Simulation summary

Within r²SCAN+rVV10, PH$_3$ adsorbed on the W(110)(2×1)-O surface with O in threefold hollows at 1/2 ML (coverage 0.88 per nm², reacted: split into PH2 (on W) and H (on W), 1 P-H bond opened) (remark: not checked against measurements; other products may be lower) is found to have a reactive adsorption energy from the gas (negative if exothermic) of -2.00 eV.
the reaction PF* → F* + P* on Si-terminated tetragonal MoSi2(112) was studied in harmonic transition-state theory on rev-vdW-DF2 (remark: this method missed its lab check on barriers), where its log10 k$_{fwd}$ (s⁻¹) at 200 °C equals 8.7, its log10 k$_{fwd}$ (s⁻¹) at 300 °C equals 9.5 and its log10 k$_{fwd}$ (s⁻¹) at 400 °C equals 10.0.
Within r2SCAN, the polar Pca2₁ phase of ZrO$_2$ with 6.25 cat.% Si ((111) film, -1% biaxial strain, Zr$_{30}$Si$_2$O$_{64}$ SQS cell, single domain, axis 1 = long axis, axis 3 ∥ P (fluorite reference)) (remark: not checked against measurements; the polar phase is strongly distorted) is found to have an e33 piezoelectric coefficient of -1.75 C/m², an e31 piezoelectric coefficient of -1.67 C/m², an e32 piezoelectric coefficient of -1.82 C/m², an e15 piezoelectric coefficient of -0.26 C/m² and an e24 piezoelectric coefficient of 0.88 C/m².
Within LAK on r²SCAN geometries, an O atom (bonded to 1 In and 3 Zn; 2.27 Å from the defect) at interstitial H (charge -1; as a hydroxyl; nearest metals Zn at 2.4 Å, Zn at 2.5 Å, In at 2.5 Å, Zn at 2.5 Å and In at 2.9 Å) in amorphous In-Ga-Zn oxide (In:Ga:Zn = 5:1:6) (remark: such values missed their lab check; a learned potential made the glass; metals trap two of the electrons, and in HSE06 such forms are almost never as stable as charge +1; includes a lasting rearrangement of the glass) is found to have a ¹⁷O NMR quadrupolar coupling parameter C_Q of -1.64 MHz.
Within r2SCAN, charge-compensated W-doped polar orthorhombic HfO$_2$ (Pca2_1) with W on 12.5% and vacancies on 6.25% of the cation sites (zero external stress, one Hf$_{26}$W$_4$O$_{64}$ SQS supercell, one domain, index 1 for the long axis and 3 for the polar axis, pointing along P relative to fluorite) (remark: not checked against measurements) is found to have an elastic modulus C11 of 206 GPa, an elastic modulus C22 of 319 GPa, an elastic modulus C33 of 325 GPa, an elastic modulus C23 of 101 GPa, an elastic modulus C13 of 52 GPa and an elastic modulus C12 of 92 GPa.
the gas-phase dissociative electron attachment e⁻ + Fe(NO) → Fe + NO⁻ was studied in B2GP-PLYP-D3(BJ)//ωB97X-D3(BJ) (remark: not checked against measurements; a ground state's spin is unsure), where its thermochemical threshold at 0 K equals 0.57 eV.
Within LC-ωPBE-D3(BJ)/SMD//B3LYP-D4, P-O cleavage in PO(OH)$_2$-OPO(OH)$_2$ (cluster model of PSG, etchant: OH⁻, solvent: water) (3 additional explicit water molecules, 1 M etchant, dissociative pathway) (remark: this method missed its lab check) is found to have a reactant-complex free energy at 25 °C, referenced to the free reactants of -117.6 kJ/mol, a Gibbs free energy of the intermediate (bond cleaved, nothing in its place) relative to the separated reactants at 25 °C of 8.3 kJ/mol and a G(product complex) − G(separated reactants) at 25 °C of -142.3 kJ/mol.
A C atom (bonded to 3 H and Hf, and to 3 Mo of the surface) of intact adsorbed HfCp2Me2 on bare Mo(110) slab (areal coverage of 0.89 per square nanometer) was studied in RPBE ΔSCF on r²SCAN+rVV10 geometries (remark: not checked against measurements; partly dissociated, with a bond stretched by over 18%; at best metastable, as a reacted form is lower), where its core-level C 1s binding-energy shift (relative to C bonded to 3 H and Hf in gaseous HfCp2Me2, after adding the adsorbate-free surface's work function) equals 0.97 eV.
A surface Al atom (bonded to 6 Ni and 2 Al, and to N of the adsorbate; 0.3 Å above the adsorbate-free surface's top heavy atom; one of 2 alike) beside intact adsorbed Al(NMe2)3 on bare NiAl(110) surface (areal coverage of 1.08 per square nanometer) was studied in r²SCAN ΔSCF on r²SCAN+rVV10 geometries (remark: its lab check passed, but had no case like this), where its Al 2p3/2 binding energy shift relative to the substrate peak equals 0.28 eV, its Al 2p3/2 initial-state shift vs. the substrate line equals 0.34 eV and its Al 2p3/2 XPS shift due to final-state effects, measured from the substrate's own peak equals -0.06 eV.
The reaction Cl(g) → Cl(surface) on Ir(111), with a quarter layer of O in fcc hollows (2×2), after adsorbing 7.9 Cl per nm² (1.02 nm² slab cell) was studied in rev-vdW-DF2//r²SCAN+rVV10 (remark: r2SCAN+rVV10 missed its lab check), where its coverage-averaged reaction energy, 0 → this coverage equals -2.59 eV.
Within ωB97X-D3(BJ), gaseous NiCl2(cod)⁺ (doublet, rearranged, cation of: dichloro(1,5-cyclooctadiene)nickel) is found to have an energy of zero-point vibrations of 5.107 eV.
Within transition-state theory on r²SCAN+rVV10, the reaction H* + H* → H2(g) (recombinative desorption) at neighbouring atoms of two dimers in one row (Si-H and Si-H) on otherwise clean Si(001)-(2×1) surface (in-plane supercell area 2.36 nm²) (remark: this method missed its lab check on barriers; a bare dimer is flat rather than buckled in some state; the reference surface relaxed to a lower form) is found to have a log10 of k in 1/s for the activated step at a temperature of 400 °C of -2.6, a log10 of k in 1/s for the activated step at a temperature of 600 °C of 1.3, a log10 of k in 1/s for the activated step at a temperature of 800 °C of 3.7 and a log10 of k in 1/s for the activated step at a temperature of 1000 °C of 5.3.
A surface Al atom (bonded to F and 3 O; 1.6 Å below the adsorbate-free surface's top heavy atom) beside intact adsorbed AlEt3 on amorphous Al2O3 with 7.2 F per nm² (coverage 0.90 per nm²) was studied in HSE06 ΔSCF on r²SCAN+rVV10 geometries (remark: its lab check passed, but had no case like this; one small patch, and a learned potential made the glass; the surface is metastable, as it has a lower form; partly dissociated, with a bond stretched by over 18%; its calibration, in a metal, may not carry over; a bond of the surface opens), where its aluminum 2p3/2 ionisation energy referred to the adsorbate-free surface's vacuum level after calibration against a single measured line equals 81.14 eV.
Titanium at the aluminum position (Ti$_\text{Al}$) in cubic Al$_3$Sc (scandium trialuminide) (Pm$\bar{3}$m) was studied in r²SCAN + defect scattering theory (remark: not checked against measurements; it's magnetic in only some functionals), where its dρ_0/dc (c → 0) equals 14.4 μΩ cm per at.%.
the reaction Sc(Me-amd)* → Sc(CH3NC(CH3)NCH2)* + H* on Sc/Si-terminated ScSi(010) (axes c < a < b) (Me-amd: N,N'-dimethylacetamidinate) was studied in harmonic transition-state theory on rev-vdW-DF2 (remark: this method missed its lab check on barriers; the barrier may be too low, as DFT didn't follow the whole path), where its log10 of the reverse rate constant in s⁻¹ at 300 °C, per site at unit coverages equals 5.0.
Within r2SCAN, C on Ge's site next to interstitial F in diamond-cubic Ge (Fd-3m) (at the measured lattice, charge -1, atom: Ge with 1 F at 2.11 Å, 1 C at 2.13 Å and 3 Ge at 2.51 to 2.55 Å, 2.1 Å from the defect) is found to have a ground-state partial charge on germanium from Bader analysis of 0.61 e and a shift in the QTAIM atomic charge of Ge from its value in the defect-free crystal of 0.61 e.